Simulation summary

When the arsenic vacancy near the interface between Al$_2$O$_3$ and Ga-terminated GaAs(001) (1.7 Å into the GaAs from interface 1, the upper cation-terminated (001) face of GaAs against Al$_2$O$_3$, site bonded to 4 Ga) is calculated with TASK (remark: one site in one model; a metastable level in HSE06; the defect moves or rebonds away from this site; includes a wider rearrangement of the stack; a lower state of another sort isn't counted; not converged with the cell's size; the same calculation in HSE06 missed its lab check), the trap energy E$_T$ − E$_V$ for the +1/0 transition, with respect to the GaAs valence band is 0.93 eV.
When an O vacancy with added H and OH near the interface of SiO2 on Si(001) (model 2) (0.8 angstroms inside the silicon from interface 1) is calculated with HSE06 (remark: one site in one model), the total spin magnetic moment (q = +2) is 0.00 Bohr magnetons.
We ran r²SCAN with HSE06 band edges + a polaron self-interaction correction on substitutional Ba on the Hf site in ordered Hf$_{0.5}$Zr$_{0.5}$O$_2$ (Cmmm, No. 65) (remark: the host's gap may be too narrow; the carriers probably lie mostly on the host's atoms) and found that its transition level ε(1-/2-) measured from the VBM is 1.02 eV and its transition level ε(1-/2-) measured down from the CBM is 4.28 eV.
When an O atom (bonded to 1 H at 0.97 Å, 1 Si at 1.70 Å and 1 Hf at 2.21 Å; bonded to the added H; 0.9 Å into the amorphous SiO2 from the interface) at interstitial H (charge +1; 1.7 Å into the amorphous SiO2 from the interface) in a stack of a-Hf$_{0.5}$Zr$_{0.5}$O$_2$ on a-SiO$_2$ is calculated with HSE06 (remark: one small model of the interface), the q$_{IAO}$(O) in the ground state is -0.79 e.
We ran HSE06 on r²SCAN geometries on an O vacancy holding one H (charge 0; as H on metal; the missing O was bonded to 2 In and 1 Ga; nearest metals In at 2.0 Å, Ga at 2.2 Å, Ga at 2.9 Å, In at 3.3 Å and In at 3.6 Å) in In-Ga-O in the amorphous phase (In:Ga at. ratio 3:1) (remark: not checked against measurements; a learned potential made the glass; it may ionize in a larger cell; this form is never the stable one in HSE06) and found that its RMS field spread σ$_B$ of the whole In, Ga and H EPR hyperfine pattern about its center of gravity is 718.5 mT, its second-moment width √M$_2$ of the full In, Ga and H ESR hyperfine envelope omitting the nucleus with the largest share of M$_2$ is 38.7 mT and its unpaired-spin participation ratio relative to the cell size (about 180 atoms) is 0.025.
When the gas-phase abstraction Cu(P(CH3)3)(acac) + H → Cu(CH3C(O)CHC(CH2)O)(P(CH3)3) + H2 (acac: acetylacetonate) is calculated with PBE0-D3(BJ)//ωB97X-D3(BJ) (remark: the same calculation in ωB97M-V missed its lab check on activation energies), the H(TS) − H(separated reactants) at 298 K on the doublet (S = 1/2) surface is 13.6 kJ mol⁻¹.
We ran r²SCAN on PBEsol geometries on randomly placed Ta atoms on Zr sites in ZrN (Fm$\bar{3}$m, No. 225) (defect-to-lattice-site ratio 12.0:100, corresponding to 24% of the zirconium positions) and found that its electronic density of states at the Fermi energy, N(E$_F$) is 0.34 states/(eV atom).
We ran r²SCAN+rVV10 on r²SCAN geometries on cleavage on the (100) plane of BP (F$\bar{4}$3m, No. 216) (separation between atomic layers spaced 1.13 Å, P and B exposed on the two fracture faces respectively, in-plane cell 3.21 × 6.41 Å with reconstruction) (remark: not checked against measurements; may depend on the slab's thickness) and found that its relaxed W$_{sep}$ (two-surface total, lowest-energy r2SCAN geometry found) is 5.27 J/m^2.